Computed values

MgAl2SnO6 [P-3m1, No. 164] ((0001)-plane biaxial strain: -3%) was studied in PBE+D3(BJ), where its energy relative to the unstrained cell equals 23.26 meV/atom and its mean in-plane stress, positive in tension equals -11.34 GPa.
Within DFT (PBEsol), indium monophosphide (InP) (+3% biaxial strain parallel to (001), zero out-of-plane strain) is found to have an energy relative to the unstrained cell of 18.41 meV/atom and a mean in-plane stress, positive in tension of 3.927 GPa.
InGaPAs [P3m1, No. 156] ((0001)-plane biaxial strain: -1.2%) was studied in DFT (r2SCAN), where its energy relative to the unstrained cell equals 3.498 meV/atom and its mean in-plane stress, positive in tension equals -1.873 GPa.
Within DFT (PBE), chalcopyrite copper indium disulfide (+2% biaxial strain parallel to (001), zero out-of-plane strain) is found to have an energy relative to the unstrained cell of 6.438 meV/atom and a mean in-plane stress, positive in tension of 2.531 GPa.
gallium(III) antimonide (GaSb) ((001)-plane biaxial strain: +2%) was studied in DFT (PBE), where its energy relative to the unstrained cell equals 5.161 meV/atom and its mean in-plane stress, positive in tension equals 1.417 GPa.
T1-phase sodium metaniobate [Cmcm, No. 63] ((001)-plane biaxial strain: -4.5%) was studied in PET-MAD-S 1.6 (machine-learned potential), where its energy relative to the unstrained cell equals 47.48 meV/atom and its mean in-plane stress, positive in tension equals -15.77 GPa.
A 2D sheet of moly disulfide (MoS2) (uniaxial ε = -1% along the shortest lattice translation) was studied in GFN1-xTB (tight binding), where its energy relative to the unstrained cell equals 0.779 meV/atom and its uniaxial stress, positive in tension equals -0.816 N/m.
Sn5Se2Te3 [R-3m, No. 166] (uniaxial strain ∥ [0001]: +1.2%) was studied in DFT (r2SCAN), where its energy relative to the unstrained cell equals 0.590 meV/atom and its uniaxial stress, positive in tension equals 0.557 GPa.